With r2SCAN+rVV10, we obtain for TiBCl (space group P-3m1) a total magnetic moment per atom of 0.00 Bohr magnetons per atom.

With r²SCAN, we obtain for ordered Cs0.5Li0.5Cl (space group P4/nmm) an electronic contribution to the dielectric constant of 2.58.

With PBEsol, we obtain for Mg6PdCd2 (space group P-62m) a resistivity of a square wire of width 8 nm at 300 K of 20.8 μΩ-cm.

Calculations on Rb2SnF6 (space group Fm-3m) with PBEsol, harmonic yield a lowest Γ-point optical phonon frequency (PBEsol, negative if imaginary) of -43 1/cm, a PBEsol wavenumber of the highest mode at q = 0 with no LO-TO correction of 546 1/cm, a lowest phonon frequency at cell-doubling q-points (PBEsol, negative if imaginary) of -38 1/cm, a GGA-PBEsol frequency of the leading phonon instability (negative, 0 if absent) of -43 1/cm, a maximum lattice vibrational frequency at the PBEsol level of 569 1/cm and an octahedral tilt mode frequency (PBEsol, negative if imaginary) of -43 1/cm.

Calculations on Si2P4O3F2 (space group C2) with HSE06 yield a calculated bandgap of 1.67 eV.

Calculations on Sr2LaAlO5 (space group Fmmm) with r²SCAN yield a calculated bandgap of 3.99 eV.

Calculations on AuCaPd (space group Pnma) with r²SCAN yield a crystallographic density Dx of 8.94 g/cm^3, an energy relative to the most stable decomposition products of 64 meV atom⁻¹, a cohesive energy per atom of 3.89 eV per atom and a DOS at the Fermi level of 0.34 per eV per atom.

Calculations on SrSiP2 (space group I-42d) with PBE yield an atomic volume of 23.2 Å³ per atom.